First-principles data

- InGa2AlO6 (indium gallium aluminum oxide) [R3], under biaxial strain of +1.2% in the (0001) plane: SevenNet-0 (machine-learned potential) strain energy 3.594 meV/atom, avg. in-plane stress (+ = tension) 4.520 GPa
- Si5Ge3 [P-43m], -2.25% uniaxial strain along [110]: PBE strain energy 5.149 meV/atom, applied uniaxial stress (σ > 0 for tension) -3.392 GPa
- CdZnSn2O6 (cadmium zinc tin oxide) [R3], applied [1-100]–[0001] shear of +3.38%: SevenNet-l3i5 (machine-learned potential) strain energy 0.945 meV/atom, shear stress 0.701 GPa
- MoTe2 (molybdenum telluride), sheet, uniaxial ε = +1.2% along the shortest lattice translation: PBE strain energy 1.369 meV/atom, 2D uniaxial stress σ (positive in tension) 0.939 N/m
- BaAg2S2 (barium silver sulfide) [P-3m1], +3% biaxial strain parallel to (10-10), zero out-of-plane strain: MACE-MPA-0 (machine-learned potential) strain energy 15.49 meV/atom, avg. in-plane stress (+ = tension) 3.135 GPa
- Si2GeSn [P3m1], under biaxial strain of -3% in the (0001) plane: PET-OMat-S (machine-learned potential) strain energy 2.515 meV/atom, avg. in-plane stress (+ = tension) -0.759 GPa
- Si7Ge [P-43m], +1.2% biaxial strain in the (001) plane: PBEsol strain energy 2.932 meV/atom, avg. in-plane stress (+ = tension) 1.906 GPa
- In5GaP6 (indium gallium phosphide) [P-4m2], uniaxial strain ∥ [001]: +1%: PET-OMat-S+D3(BJ) (machine-learned potential) strain energy 0.441 meV/atom, applied uniaxial stress (σ > 0 for tension) 0.595 GPa
- PbSnSTe [C2/m], -0.5% uniaxial strain along [010]: PET-MAD-S 1.6 (machine-learned potential) strain energy 0.106 meV/atom, applied uniaxial stress (σ > 0 for tension) -0.231 GPa
- CoNiF4 (cobalt nickel fluoride) [Cmmm], +3.6% biaxial strain parallel to (001), zero out-of-plane strain: MACE-MPA-0 (machine-learned potential) strain energy 16.83 meV/atom, avg. in-plane stress (+ = tension) 5.559 GPa
- intermetallic Co2CuAl3 [C2/m], under biaxial strain of -1.2% in the (001) plane: EAM (force field) (remark: doubtful: it relaxed to a cell whose proportions differ from the given one's by over 8%) strain energy 2.074 meV/atom, avg. in-plane stress (+ = tension) -1.988 GPa
- ZnGa6SiN8 [P-42m], +3.6% shear strain between [110] and [001]: PET-OMat-S (machine-learned potential) strain energy 6.691 meV/atom, shear stress 5.181 GPa
- SrAl2HfO6 [Imm2], -0.8% biaxial strain in the (001) plane: PBE strain energy 1.460 meV/atom, avg. in-plane stress (+ = tension) -2.486 GPa
- 10H-SiC [P3m1], uniaxial strain ∥ [1-100]: +1.2%: PET-MAD-S 1.6 (machine-learned potential) strain energy 2.072 meV/atom, applied uniaxial stress (σ > 0 for tension) 5.194 GPa
- VCuSSe [Pmm2], under biaxial strain of -1% in the (001) plane: PET-OMat-S (machine-learned potential) strain energy 0.685 meV/atom, avg. in-plane stress (+ = tension) -0.527 GPa
- MgHgZn2O4 [P3m1], +6.75% shear strain between [0001] and [1-100]: LDA strain energy 1.808 meV/atom, shear stress 1.409 GPa
- ferruccite (NaBF4) [Cmcm], under biaxial strain of +2% in the (001) plane: PBE strain energy 0.448 meV/atom, avg. in-plane stress (+ = tension) 0.884 GPa
- Ga3AlN4 (gallium aluminum nitride) [R-3m], under biaxial strain of +1.5% in the (0001) plane: PET-OMat-S (machine-learned potential) strain energy 7.082 meV/atom, avg. in-plane stress (+ = tension) 7.846 GPa
- rock-salt LaP [Fm-3m], +3% biaxial strain parallel to (001), zero out-of-plane strain: PBE+D3(BJ) strain energy 28.50 meV/atom, avg. in-plane stress (+ = tension) 5.212 GPa
- In2GaAlO6 (indium gallium aluminum oxide) [P-6m2], +2% biaxial strain parallel to (11-20), zero out-of-plane strain: PBEsol strain energy 11.00 meV/atom, avg. in-plane stress (+ = tension) 7.839 GPa
- Cd2SeTe [P3m1], -1.5% biaxial strain parallel to (11-20), zero out-of-plane strain: LDA strain energy 5.503 meV/atom, avg. in-plane stress (+ = tension) -1.813 GPa
- ScMn5Sn2C2 (scandium manganese tin carbide) [I4/mmm], under biaxial strain of -1.5% in the (110) plane: MACE-MPA-0 (machine-learned potential) strain energy 4.059 meV/atom, avg. in-plane stress (+ = tension) -3.387 GPa
- NaCuSe (sodium copper selenide) [P4/nmm], uniaxial ε_[110] = +2.4%, ε_⊥ = 0: PBEsol strain energy 1.511 meV/atom
- SnSi4Ge5 [Imm2], +3% shear strain between [001] and [100]: MACE-MPA-0 (machine-learned potential) strain energy 2.898 meV/atom, shear stress 1.347 GPa
- AgCd2FeTe4 (silver cadmium iron telluride) [Cm], under biaxial strain of +1% in the (001) plane: SevenNet-l3i5 (machine-learned potential) strain energy 0.765 meV/atom, avg. in-plane stress (+ = tension) 0.371 GPa
- AsNbO4 [Pmn21], uniaxial strain ∥ [001]: +1.2%: PBE+D3(BJ) strain energy 0.082 meV/atom, applied uniaxial stress (σ > 0 for tension) 0.519 GPa
- GeSiO4 [C2], -1.5% uniaxial strain along [001]: MACE-MPA-0 (machine-learned potential) strain energy 0.518 meV/atom, applied uniaxial stress (σ > 0 for tension) -0.660 GPa
- ScGe2SbTe5 [P3m1], under biaxial strain of -1% in the (0001) plane: rev-vdW-DF2 strain energy 1.613 meV/atom, avg. in-plane stress (+ = tension) -0.858 GPa
- SiO2 [Fd-3m], +2% biaxial strain in the (110) plane: non-SCC DFTB (tight binding) strain energy 10.74 meV/atom, avg. in-plane stress (+ = tension) 5.278 GPa
- Ga3P2As [P3m1], uniaxial ε_[0001] = +2.25%, ε_⊥ = 0: PET-OMat-S (machine-learned potential) strain energy 4.948 meV/atom, applied uniaxial stress (σ > 0 for tension) 3.171 GPa
- MgZnSe2 (magnesium zinc selenide) [R3m], uniaxial strain ∥ [0001]: +1.5%: PBEsol strain energy 1.253 meV/atom, applied uniaxial stress (σ > 0 for tension) 1.169 GPa
- GeSe, sheet, in-plane ε_xx = ε_yy = +3%: PET-OMat-S (machine-learned potential) strain energy 10.49 meV/atom, mean in-plane 2D stress (positive = tensile) 1.188 N/m